crystal & case & theory & remark & energy of reaction with all species adsorbed separately [eV] \\
\hline
reaction Ru(dmpd)2* + O* → Ru(CH3C(CH)CHC(CH2)CH3)(dmpd)* + OH* on Ru(10-15) & dmpd: 2,4-dimethylpentadienyl & RPBE//rev-vdW-DF2 & this method puts whole depositions too far uphill & -1.21 \\